First-principles data

Q: What does DFT (r2SCAN) give for CuYSi (P6_3/mmc)?
A: The reflectance (450 nm) is 29 %, the reflectance (550 nm) is 47 %, the reflectance (633 nm) is 61 % and the reflectance (650 nm) is 62 %.

Task: estimate the r2SCAN+U+rVV10 shifted to the HSE06 gap result for MnYCsI6 (P312).
Answer: refractive index at long wavelengths 1.90, electronic permittivity 3.60, refractive index at 589 nm 1.96, birefringence at long wavelengths 0.028, birefringence at 589 nm 0.037 and Abbe number 19

Task: estimate the r2SCAN shifted to the HSE06 gap result for RbTlMgF6 (Imma).
Answer: refractive index at 589 nm (along a) 1.50, refractive index at 589 nm (along b) 1.46 and refractive index at 589 nm (along c) 1.46

Task: estimate the DFT (r2SCAN) result for AlTlCs2H6 (Fm-3m).
Answer: energy above hull 63 meV/atom, cohesive energy 2.31 eV/atom, density 4.85 g/cm³ and formation energy with spin-orbit coupling -0.190 eV/atom

Task: estimate the hybrid DFT (HSE06) result for TmBaF5 (C2/c) (remark: 4f levels left out).
Answer: theoretical least direct gap 9.66 eV

Q: What does DFT (r2SCAN) give for Zr5Ge3 (P6_3/mcm)?
A: The nearest neighbours (Zr–Ge) is 2.76 Å and the nearest neighbours (Zr–Zr) is 2.81 Å.

Q: What does DFT (r2SCAN) give for Cu3Nb (Pmmn)?
A: The interband ε2 (0.5 eV) is 39, the interband ε2 (0.75 eV) is 40, the interband ε2 (1 eV) is 34, the interband ε2 (1.25 eV) is 31, the interband ε2 (1.5 eV) is 26 and the interband ε2 (2 eV) is 26.

Task: estimate the r2SCAN+rVV10 result for BaSr(CN2)I2 (Cm).
Answer: electron effective mass 0.84 electron masses

Q: What does r2SCAN+rVV10 give for C11H10O3N2S (Cm)?
A: The hole mass (at 14° from the normal to the bc plane) is 3.9 m_e, the hole mass (along b) is 8.3 m_e and the hole mass (at 14° from c) is 20 m_e.

Task: estimate the r2SCAN+rVV10 result for CaGeBi (Cmcm).
Answer: reflectance (450 nm) 50 %, reflectance (550 nm) 48 %, reflectance (633 nm) 58 % and reflectance (650 nm) 59 %

Q: What does DFT (r2SCAN) give for AlAu4P10 (R3m)?
A: The mean Bader charge (Au) is -0.30 e, the mean Bader charge (Al) is 2.02 e and the mean Bader charge (P) is -0.08 e.

Q: What does DFT (r2SCAN) give for Pd3SbO8 (R-3m)?
A: The width of hyperbolic range is 0.28 eV and the mean interband ε2 from 800 to 2500 nm is 2.1.

Q: What does DFT (r2SCAN) give for AlCu14Pd (Amm2)?
A: The mean Bader basin volume (Pd) is 16.9 Å³, the mean Bader basin volume (Cu) is 11.8 Å³ and the mean Bader basin volume (Al) is 6.8 Å³.

Task: estimate the DFT (r2SCAN) result for Rh4FeMg3 (Pmmm).
Answer: mean Bader charge (Mg) 1.59 e, mean Bader charge (Fe) 0.64 e and mean Bader charge (Rh) -1.35 e

Q: What does r2SCAN+rVV10 shifted to the HSE06 gap give for C10H7F2N3O (P-1)?
A: The onset of direct absorption at 1 per μm is 4.37 eV, the theoretical onset above band gap is 0.14 eV, the onset of direct absorption at 10 per μm is 4.45 eV, the direct absorption at 589 nm is 0.00 per μm and the efficiency of an ideal solar cell 0.5 μm thick by direct absorption is 0.0 %.

Q: What does DFT (r2SCAN) give for AuPd4Mg3 (Pmmm)?
A: The unscreened plasma energy of free electrons is 5.42 eV, the least unscreened plasma energy over polarisations is 4.69 eV, the plasmonic quality −ε1/ε2 at 633 nm is 0.53, the sunlight absorbed by an opaque piece is 33 %, the daylight through a 10 nm film is 29 % and the width of hyperbolic range is 0.00 eV.